Simulation summary

harmonic transition-state theory on RPBE//rev-vdW-DF2 run on the reaction chd* → cyclo[CH2CHCHCHCHCH]* + H* on Mo(110) precovered with 8.0 Cl per nm², 1.12 nm² cell, chd: 1,3-cyclohexadiene (remark: the barrier may be too low, as DFT didn't follow the whole path; may be too fast, as any rise to the separated fragments isn't counted) finished: log10(reaction probability per collision from the gas) at 300 °C, site blocking by the layer ignored = -20.9
harmonic transition-state theory on rev-vdW-DF2 run on the reaction Ru(acac)3* → Ru(acac)2* + acac* on Ru(10-15) precovered with 5.9 CO per nm², 1.69 nm² cell, acac: acetylacetonate (remark: this method missed its lab check on clean surfaces' barriers; any barrier to entering the layer is left out; may be too fast, as any rise to the separated fragments isn't counted) finished: log10(reaction probability per collision from the gas) at 300 °C, site blocking by the layer ignored = 0.0